According to r²SCAN+rVV10, NaHg2InS4 (space group I-42m) has an electron effective mass of 0.16 m_0.

At the DFT-r2SCAN level, Zr2Pt (space group I4/mcm) shows a lightness (L*) of 80, a CIELAB a* (+ red, − green) of 0.00, a b* value of 4 and a colour coordinate C* (CIELAB) of 4.